Computed values

tetragonal Mn2FeB2 (P4/mbm)
functional: PBEsol
phonon-limited resistivity at 300 K: 32.0 μΩ cm